Computed values

[SCAN] MgGaAlS3Se in Cc (remark: doubtful: it includes the strain energy of another functional's geometry): total-energy difference E − E(ordered P1) = 39.10 meV/atom